compound	space group	functional	theoretical direct band gap [eV]
monoclinic Cs1 Ga1 Se2	C2/c	r2SCAN+D3(BJ)-ATM	3.079